[HSE06 at r2SCAN's lattice] α-GaN, silicon-aluminum pair (Si(Ga)–Al(Ga)), charge +1, Cs symmetry (remark: further local modes may be missing): mean distance from Si to 4 N neighbours (for the defect's Si) = 1.784 Å, mean distance from Al to 4 N neighbours (for the defect's Al) = 1.907 Å
[r2SCAN+rVV10] bare Ru(0001), band of the skeletal bend at CH bonded to two C and Ru (mixed with the Ru-C stretch of CH bonded to two C and Ru; the lower in wavenumber of 2 such; one mode per cell) at the reacting site after the step C5H5* → C5H4* + H* (earlier: Cp is adsorbed alone), 1.0 nm² cell (remark: the product may have lower forms): share of the named motion in the band = 47 %
[r2SCAN molecular dynamics] bare α-Al2O3(0001), recoil ejection of Al from the surface, kick 50° from the outward normal at a random open azimuth to the Al atom, which has 3 Al-O bonds to the surface and is outermost, 1.37 nm² cell at 0 K, one trajectory after a recoil of 24.06 eV: greatest force pulling the Al back = 6.06 eV/Å, rise of the Al at the greatest force = 1.47 Å, angle of its flight from the normal (as the Al comes clear) = 62 degrees, kinetic energy of its lateral motion (as the Al comes clear) = 5.32 eV, kinetic energy of the slab (as the Al comes clear) = 1.87 eV, largest displacement in the slab (as the Al comes clear) = 0.37 Å
[B3LYP-D4/C-PCM with no outer waters] [Co(C₃H₂O₄)(OH)(H₂O)₃]⁰(aq), octahedral, singlet, ligand bound by 2 carboxyl O; ligand, in any protonation state: malonate: bond length from Co to the ligand's carboxyl O = 1.869 Å, bond length from Co to hydroxide = 1.845 Å, shortest bond length from Co to water = 1.969 Å, longest bond length from Co to water = 2.011 Å
[RPBE on rescaled r2SCAN geometries] Mo₂C (molybdenum carbide) in Pbcn, orthorhombic, interstitial boron atom (Bᵢ), most stable site, B next to 6 Mo and 2 C, B taken from α-rhombohedral B (remark: not checked against measurements): solution energy (without zero-point energy) = 0.68 eV
[PBE0-D3(BJ)/SMD//B3LYP-D4] aqueous oxidation of the Si-Si bond of SiH2-SiH2 in the ring SiH2(SiH2)5 (a cluster model of amorphous silicon) by H2O2, 3 further explicit waters, etchant at 1 mol/L, an alternative to the lowest path found, multistep oxidation (remark: this method missed its lab check): Gibbs energy barrier at 25 °C (largest rise from the reactants or any minimum reached first) = 117.4 kJ/mol
[HSE06 ΔSCF on r2SCAN+rVV10 geometries] α-cristobalite SiO2(101) with 4.9 Si-H per nm², Al atom (bonded to 3 Cl, and to O of the surface) of intact adsorbed AlCl3, coverage 0.61 per nm² (remark: not checked against measurements): core-level Al 2p3/2 binding-energy shift (relative to Al bonded to 3 Cl in gaseous AlCl3) = -2.01 eV
[DFT-r2SCAN] CdSe (cadmium selenide) in F-43m, cubic, (111) coherent twin boundary, a rotation twin, repeated every 36 Å (remark: not checked against measurements): calculated band gap without the fault = 1.046 eV
[r2SCAN+rVV10//rev-vdW-DF2] the reaction CH3CH2C(O)CHCCCH* + O* → CH2CH2C(O)CHCCCH* + OH* on Ir(100) (remark: not checked against measurements): reaction energy (each species adsorbed separately) = -0.56 eV
[harmonic transition-state theory on r2SCAN+rVV10//rev-vdW-DF2] the reaction Al(CH3CH(CH2)CH3)* + H* → Al* + CH3CH(CH3)CH3* on Al-terminated NiAl(100) (remark: the same calculation in rev-vdW-DF2 missed its lab check on barriers): log10 of the forward rate constant in s⁻¹ (200 °C, per site at unit coverages) = -6.7, log10 of the forward rate constant in s⁻¹ (300 °C, per site at unit coverages) = -3.2, log10 of the forward rate constant in s⁻¹ (400 °C, per site at unit coverages) = -0.8, log10 of the backward rate constant in s⁻¹ (300 °C, per site at unit coverages) = -0.6
[r2SCAN+rVV10] vacuum-separated HfO₂ (011) slab containing 8 cation planes and constructed from the non-centrosymmetric orthorhombic structure (space group Pca2_1), polar axis c, 1×2 cell, with 3 × (OH⁻ added on the positive face and H⁺ added on the negative face) per 74 Å² cell (remark: not checked against measurements; includes the effect of the field from its faces' net charge; the bare film is only metastable; it may have no barrier to the lower form; only metastable): energy change from the bare film (per pair of charges put on the faces, taking up H2O, negative if favorable) = -2.646 eV
[PBE0-D3(BJ) on r2SCAN+rVV10 geometries] methylated silica glass (SiCOH) with three Si atoms per methyl group (simulation cell Si₃₀C₁₀O₅₅H₃₀), reaction Si-O + H2S → Si-SH + H-O of one molecule with one Si-O bond, at one 1.62 Å bond picked as typical, with the attacked Si bonded to 4 O, and the leaving O to 2 Si at an angle of 137° to the bond (remark: barely checked against measurements; the glass is a bond-switching model; probably about 0.2 eV too low, to judge by coupled cluster on molecules; the attacked bond doesn't fully break): transition-state energy (relative to the free gas and the empty glass) = 1.86 eV, activation barrier (from the molecule's lowest state beside the bond) = 1.94 eV
[r2SCAN with a full core hole] amorphous mixed oxide of indium, gallium and zinc in the atomic proportions 2:3:1, O atom (of a hydroxyl; neighbours Ga at 1.91 Å (which has 5 O), In at 2.37 Å (6 O); H at 0.974 Å; 0.97 Å from the defect) at interstitial H (charge +1; as a hydroxyl; nearest metals Ga at 2.3 Å, Ga at 2.6 Å, In at 2.6 Å, In at 3.0 Å and Ga at 3.0 Å), 1 eV broadening, energy scale calibrated to ZnO's measured peak (remark: not checked against measurements; a learned potential made the glass): peak cross-section of the O K-edge absorption (1st of 3 peaks) = 1.25 Mb, peak cross-section of the O K-edge absorption (2nd of 3 peaks) = 0.99 Mb, peak cross-section of the O K-edge absorption (3rd of 3 peaks) = 0.77 Mb
[rev-vdW-DF2] the reaction Ti(N(CH3)2)3(Cp)* → Ti(N(CH3)2)3* + (Cp)* on Si-terminated C54-TiSi2(111) precovered with 17.6 Ti per nm², 1.82 nm² cell (remark: this method missed its lab check on clean surfaces' barriers; the program warned about an electronic state; it binds differently on the clean surface): energy of the transition state less that on the clean surface, both relative to the gas = -3.49 eV
[DD-r2SCAN + one-dimensional multiphonon theory with HSE06 coupling] wurtzite AlN, vacancy-germanium pair (V(N)–Ge(Al)), net spin 0 μB at charge 0 and 1 μB at charge -1, in a metastable form at charge 0 (remark: one charge is never the lowest (negative U); from an extrapolated curve; other routes probably dominate; such values missed their lab check badly, and real capture can be far faster): direct multiphonon capture cross-section at 300 K (electron capture at charge 0) = 1.6e-18 cm²
[non-spin-polarized r2SCAN+rVV10//rev-vdW-DF2 in VASP] PH₃* → PH₂* + H* on Mo₅Si₃(110) (remark: the same calculation in rev-vdW-DF2 missed its lab check; these minima needn't be the lowest): forward barrier from the local minimum just before the transition state = 0.037 eV, reverse barrier from the local minimum just after the transition state = 0.231 eV
[DFT-HSE06] InGaZnO4 in P2/m, Li on Zn's site next to Si on Ga's site, with its cations ordered, net spin 1 μB at charge +1 and 0 μB at charge 0 (remark: such energies were too low in their lab check): vertical emission energy if radiative (electron capture at charge +1) = 1.18 eV, vertical photoionization energy (hole release from charge +1) = 1.84 eV
[DFT (LDA)] polar orthorhombic (Pca21) HfO2 with Sr on 6.25% of the cation sites and compensating vacancies on 3.12% of the O sites, (001) film at 0% biaxial strain, one quasi-random Hf30Sr2O62 cell, lowest unconstrained path found for polarization reversal in 32 formula units (remark: not checked against measurements): switching barrier = 29.0 meV per formula unit
[detailed balance with unit sticking on rev-vdW-DF2] CH3Br adsorbed on Mo/Si-terminated tetragonal MoSi2(110) (remark: this method missed its lab check on binding energies): log10 of the desorption rate constant in s⁻¹ (200 °C) = 6.9, log10 of the desorption rate constant in s⁻¹ (300 °C) = 8.3, log10 of the desorption rate constant in s⁻¹ (400 °C) = 9.2
[r2SCAN with semicore states] amorphous In-Ga-O with In:Ga = 3:1, O atom (bonded to 4 In at 2.09 to 2.33 Å), defect-free, quenched sample 7 (remark: such values missed their lab check; a learned potential made the glass): quadrupole coupling C_Q of ¹⁷O = -2.28 MHz
[LAK ΔSCF on r2SCAN geometries] monoclinic HfO2(001) between Ti3AlC(001) electrodes, Ti atom (bonded to 1 O at 2.15 Å, 1 C at 2.15 Å, 1 B at 2.23 Å and 2 Al at 2.78 to 2.88 Å; bonded to the added B; in the electrode's outer plane) at interstitial B (0.6 Å outside the electrode's outer plane) in a stack (remark: atoms' shifts narrowly missed their lab check; one small model of the interface; the stack's own moments are left out): core-level Ti 2p3/2 binding energy (from the Fermi level, calibrated to one measured line) = 454.41 eV, core-level Ti 2p binding-energy shift (relative to the mean line inside the electrode without the defect) = 0.30 eV
[DFT-r2SCAN] Ni2Si in Pnma, In migration by the interstitial mechanism, axes b < a < c: Bader charge of In (in the lowest state) = 0.57 e, magnetic moment of In (in the lowest state) = 0 μB, relaxation volume (in the lowest state) = 27.3 Å³, shortest In-Ni distance (in the lowest state) = 2.44 Å, shortest In-Si distance (in the lowest state) = 2.74 Å
[r2SCAN on HSE06 geometries] cubic In₂O₃, vacancy-zirconium pair (V(In)–Zr(In)), charge -1, spin 1/2, on the In site with 6 O at a mean 2.18 Å and the In site with 6 O at a mean 2.19 Å, about C1 symmetry, nucleus: O with 4 In at 2.14 to 2.27 Å, 2.67 Å from the atom with the most spin (remark: this charge is never the stable one): quadrupole coupling eQVzz/h of ¹⁷O = 1.72 MHz, net spin on the atom (in its Voronoi cell) = 0.052 electrons
[optB88-vdW on rev-vdW-DF2 geometries] uncovered (10-10) surface of hexagonal wurtzite-type ZnO, ordered monolayer of the phosphonic acid C11H25O4P (R-PO(OH)2 → RPO3H* + H*, R = 11-hydroxyundecyl, H* on a surface anion) (remark: this kind of calculation missed its lab check; at one density or more, a proton has passed between the heads, so the equation gives their average form; at one density or more, protons moved, so the layer isn't quite the equation's product): packing density with the lowest energy per molecule (out of 2.39, 2.98 and 3.98) = 2.98 molecules/nm²
[r2SCAN+rVV10] one S atom on free-standing monolayer 1H-MoS2 with O in place of one S of the upper face (remark: barely checked against measurements; a lower state that displaces an atom of the sheet isn't counted): binding energy (at its deepest site, against the free atom, positive if bound) = 1.99 eV, energy relative to an adatom on the pristine sheet (at its deepest site) = 0.01 eV
[RPBE on r2SCAN geometries] TaC (tantalum carbide) in Fm-3m, cubic, interstitial chromium atom (Crᵢ) (remark: not checked against measurements): solution energy (against bulk Cr) = 6.95 eV
[HSE06 on r2SCAN+rVV10 geometries] Hf₀.₅Zr₀.₅O₂ in the antipolar Pbca structure, dual-substituted on the cation sublattice with 3.12% Ge and 3.12% Ce, stress-free, one quasi-random Hf15Zr15GeCeO64 cell (remark: not checked against measurements): calculated band gap (counting any defect levels) = 4.08 eV
[r2SCAN-D4//ωB97X-D3(BJ)] metathesis reaction IrF₆ + Ga(CH₃)₃ → Ir(CH₃)F₅ + Ga(CH₃)₂F in the gas phase (remark: not checked against measurements; DFT didn't confirm the whole path; strong spin-orbit coupling is left out): transition-state enthalpy at 298 K (relative to the separated reactants, quartet path, step 2 of 2) = -74.4 kJ/mol
[DFT-r2SCAN] Pd impurity in the Σ17 (410)/[001] symmetrical tilt grain boundary of fcc Cu, one solute atom per 0.79 nm² (remark: not checked against measurements): free-surface segregation energy from a substitutional site in bulk Cu (negative if bound) (solute left where the cleavage finds it) = -0.09 eV
[transition-state theory on RPBE//r2SCAN+rVV10] slab of Si(110) whose top-layer atoms are each capped with one H, etch step (*Si)(*SiH)2Si• + CHF3(g) → (*Si)(*SiH)2SiF + CHF2(g) (the dangling bond taking F from CHF3), 1.25 nm² cell (remark: r2SCAN+rVV10 missed its lab check on barriers; semilocal DFT tends to lower or remove radicals' barriers): log10 of the rate of crossing the barrier in s⁻¹ (from the gas at 1 Torr, per free site, 25 °C) = -16.9, log10 of the rate of crossing the barrier in s⁻¹ (from the gas at 1 Torr, per free site, 250 °C) = -8.3, log10 of the rate of crossing the barrier in s⁻¹ (from the gas at 1 Torr, per free site, 600 °C) = -3.4
[transition-state theory on rev-vdW-DF2//r2SCAN+rVV10] bare GaP(110), reaction SbH3(g) → SbH2* + H* (dissociative adsorption; SbH2 goes to the Ga atom and H to the P atom) at two bonded surface atoms (bare Ga and bare P), 1.25 nm² cell (remark: r2SCAN+rVV10 missed its lab check on barriers): log10 of the rate of crossing the barrier in s⁻¹ (from the gas at 1 Torr, per free site, 400 °C) = -0.1, log10 of the rate of crossing the barrier in s⁻¹ (from the gas at 1 Torr, per free site, 550 °C) = 0.5, log10 of the rate of crossing the barrier in s⁻¹ (from the gas at 1 Torr, per free site, 700 °C) = 0.9, log10 of the rate constant of crossing the barrier in s⁻¹ (from the adsorbed state, 400 °C) = 6.1, log10 of the rate constant of crossing the barrier in s⁻¹ (from the adsorbed state, 550 °C) = 7.4, log10 of the rate constant of crossing the barrier in s⁻¹ (from the adsorbed state, 700 °C) = 8.3
[r2SCAN ΔSCF on HSE06 geometries] 4H-SiC with a nitrided SiO₂ dielectric on its polar faces, O atom (bonded to 1 C at 1.42 Å and 1 Si at 1.62 Å with an angle of 138°; 3.0 Å from the defect's centre; 0.6 Å into the amorphous SiO2 from the interface at the C face (000-1) of 4H-SiC) at interstitial H (charge +1; 0.2 Å into the amorphous SiO2 from the interface at the C face (000-1) of 4H-SiC) in a stack (remark: atoms' shifts narrowly missed their lab check; one small model of the interface): core-level O 1s binding-energy shift (relative to the mean line inside the amorphous SiO2 without the defect) = 0.16 eV